| crystal | space group | case | theory | atomic volume [Å^3/atom] |
|---|---|---|---|---|
| BaPtSi3 | I4mm | - | PET-MAD-S 1.6 (machine-learned potential) | 19.7 |
| CdHgS2 | P-4m2 | -1.5% biaxial strain in the (001) plane | PBE | 26.2 |